DFT results

Formula, Case, Functional, Remark, Reaction energy per molecule relative to the uncoated surface and gas-phase molecules (negative = favorable) [eV]
clean Co(0001) single-crystal surface, "ordered monolayer of the thiol C11H22S (R-SH → RS* + ½ H2, R = undec-10-enyl), 4.76 molecules/nm², 1 per cell", optB88-vdW on rev-vdW-DF2 geometries, not checked against measurements, -2.82